## GaAs (F-43m) at 6.25% Sb occupancy of the As site (1.4×10²¹ Sb atoms per cm³), neutral dopants in a periodic supercell, undoped r2SCAN lattice parameters, without SOC
TASK on r2SCAN geometries results
remark: not checked against measurements
conduction band velocity normalized to the undoped band's at the level one electron per dopant would reach (corrected for the dopant array's band folding): 1.01
unfolded conduction band (CB) weight at the Fermi level for an electron density equal to the dopant density: 97 %
fraction of conduction-band weight on antimony at the level one electron per dopant would fill to: 2.5 %
projected weight of the undoped conduction band on the atom to be replaced, at the level one electron per dopant would reach: 2.4 %

## *CHCCCHO → *CHCCCO + *H over Ir(100)
rev-vdW-DF2 results
stretched C-H bond length in the TS geometry (bond breaking): 1.42 Å
rigid-slab imaginary frequency at the first-order saddle point, given as a positive number: 317 cm^-1
net adsorbate charge at the transition state from Bader analysis: -0.53 e
zero-point energy contribution to the forward activation barrier: -0.18 eV

## AlN(0001) at 0.75 monolayer F coverage (per outermost Al atom), etch step *AlF + *N + HF(g) + H2O(g) → *AlF-F + *N-H + H2O(g) (HF splitting its H-F bond over AlF and N, with H2O as the proton's relay), site with one N initially coordinated to four Al (1.91, 1.93, 1.94, 1.95 Å), 1.00 nm² surface cell
HSE06-D3(BJ)//r2SCAN+rVV10 results
remark: not checked against measurements; other bonds change too; the polar slab has an unscreened field
ΔE$_{rxn}$ (separated reactants → separated products, best site found): -1.32 eV

## reaction Ru(Me-amd)2* → Ru(CH3NC(CH3)NCH2)(Me-amd)* + H* on Al/Ru-terminated RuAl(110), Me-amd: N,N'-dimethylacetamidinate
RPBE//rev-vdW-DF2 results
remark: this method puts whole depositions too far uphill
reaction energy at infinite separation of the adsorbed species: -0.19 eV

## magnesium aluminate spinel, Pb$_{\mathrm{Mg}}$
hybrid DFT (HSE06) results
shortest Pb–O separation, defect charge +2: 2.00 Å
Pb displacement from the ideal lattice site, charge state +2: 0.01 Å
shortest Pb–O separation, defect charge +1: 2.10 Å
Pb displacement from the ideal lattice site, charge state +1: 0.00 Å
shortest Pb–O separation, defect charge 0: 2.18 Å
Pb displacement from the ideal lattice site, charge state 0: 0.01 Å

## OH-terminated α-cristobalite SiO$_{2}$(101) with 4.9 single Si-OH groups per nm², band of the O-H stretch of OH bonded to Hf (the 2nd highest in wavenumber of 3 such; one mode per cell) at the reacting site before the step Hf-O-H* + Ti(OMe)4 → Hf-O-Ti(OMe)3* + MeOH (earlier: HfCl4 binds at O-H and loses Cl as HCl, then H2O replaces the grafted group's Cl with OH, releasing HCl (three times)), computational cell 1.6 nm² in area
DFT (PBEsol) results
remark: such values missed their lab check in r2SCAN+rVV10
wave number (harmonic): 3752 cm^-1

## gaseous Nb(O)HEt2, name: diethylhydridooxoniobium
ωB97X-D3(BJ) results
Hirshfeld charge on Nb: 0.71 e
Hirshfeld charge on O: -0.40 e
Hirshfeld net atomic charge of the lone H substituent at the central Nb: -0.18 e
sum of Hirshfeld atomic charges within each ethyl group: -0.06 e

## C diffusion along the Σ17 (530)[001] symmetric tilt grain boundary in bcc Mo
DFT (r2SCAN) results
remark: this method missed its lab check
migration activation energy E$_{m}$ of the C interstitial along [001]: 1.90 eV
migration activation energy E$_{m}$ of the C interstitial along [3$\bar{5}$0]: 1.90 eV

## antipolar Pbca HfO$_{2}$ (001) slab in vacuum (6 cation layers), indexed to lattice parameters 10.0, 5.2 and 5.0 Å, clean slab, each 52 Å² surface cell containing 1 O vacancy and 2 Y on second-cation-layer Hf sites
PBEsol on r2SCAN+rVV10 geometries results
remark: not checked against measurements; includes a lasting rearrangement of the host; includes a move of the O vacancy to the surface
energy to dissolve bixbyite Y$_{2}$O$_{3}$ in the host and precipitate monoclinic HfO$_{2}$: -0.014 eV per Y
change in vacuum-level discontinuity on dopant incorporation (surface near the dopants minus remote surface): -0.47 eV

## bare Cu(110) surface, band of the antisymmetric C-H stretch of CH3 bonded to Si (6 modes per cell) at the reacting site after the step SiMe3(NMe2) → SiMe3* + NMe2*, computational cell 1.1 nm² in area
r2SCAN+rVV10 results
remark: such values missed their lab check in r2SCAN+rVV10; the product may have lower forms
position of the band's lowest-lying mode in the harmonic approximation: 3056 cm^-1
ω$_{harm}$ (highest mode of the band): 3099 cm^-1

## beta-silicon nitride in P6$_{3}$/m, hexagonal, (P$_{\mathrm{Si}}$ + Mg$_{\mathrm{Si}}$) complex, charge +1, spin 1, about C1 symmetry, nucleus: N with 2 Si at 1.74 Å and 1 Mg at 1.98 Å, with the most spin
hybrid DFT (HSE06) results
l = 1 component of the spin population in the atom's PAW sphere: 0.490 electrons

## slab of Pca2_1 Hf$_{0.5}$Zr$_{0.5}$O$_{2}$(111) in contact on both sides with the (111) surface of short-circuited rhodium electrodes, 6 cation planes thick, ordered alloy, fcc Rh strained to fit the film, abrupt single-domain model, polarization counted from cubic fluorite, with 1/2 O removed for each outermost cation at its top interface, at the top electrode
RPBE on r2SCAN+rVV10 geometries results
remark: the same calculation in r2SCAN+rVV10 missed its lab check; includes any change in the interface's bonding
Φ$_{n}$(P away from electrode) − Φ$_{n}$(P toward electrode): -0.09 eV